Simulation summary

When a freestanding (010)-oriented HfO2 thin film 6 cation layers thick, cut from the ferroelectric orthorhombic Pca2_1 phase (polar c axis, coverage of 1 NH3 per 26 Å² on each face) is calculated with r2SCAN+rVV10 (remark: not checked against measurements), the mean interplanar spacing of cation planes 1 and 2 over both film surfaces, indexed from each surface inwards is 2.269 angstrom, the mean interplanar spacing of cation planes 2 and 3 over both film surfaces, indexed from each surface inwards is 2.696 angstrom and the mean interplanar spacing of cation planes 3 and 4 over both film surfaces, indexed from each surface inwards is 2.318 angstrom.
We ran r2SCAN+rVV10 on a freestanding (111)-oriented Hf0.5Zr0.5O2 thin film 5 cation layers thick, cut from the ferroelectric orthorhombic Pca2_1 phase (polar axis c, Hf and Zr in alternate planes, with 1 × (O²⁻ added on the positive face and O²⁻ taken off on the negative face) per 45 Å² cell) (remark: not checked against measurements; it may have no barrier to the lower form; only metastable) and found that its cation sublattice layer spacing L1–L2 (L1 at the positive face of the polarization P) is 2.986 angstrom, its cation sublattice layer spacing L2–L3 (L1 at the positive face of the polarization P) is 2.924 angstrom, its cation sublattice layer spacing L3–L4 (L1 at the positive face of the polarization P) is 2.961 angstrom and its cation sublattice layer spacing L4–L5 (L1 at the positive face of the polarization P) is 2.940 angstrom.
We ran r2SCAN+rVV10 on a free-standing (001) film of 6 cation layers cut from monoclinic (P21/c) ZrO2 (with 3 H2O taken up on each face per 27 Å² cell) (remark: not checked against measurements; some molecules are loosely bound and turn easily; sensitive to the arrangement of H) and found that its interlayer separation Δz between cation planes 1 and 2 (plane 1 on the higher-vacuum-level side) is 2.636 angstrom, its interlayer separation Δz between cation planes 2 and 3 (plane 1 on the higher-vacuum-level side) is 2.612 angstrom, its interlayer separation Δz between cation planes 3 and 4 (plane 1 on the higher-vacuum-level side) is 2.609 angstrom, its interlayer separation Δz between cation planes 4 and 5 (plane 1 on the higher-vacuum-level side) is 2.589 angstrom and its interlayer separation Δz between cation planes 5 and 6 (plane 1 on the higher-vacuum-level side) is 2.575 angstrom.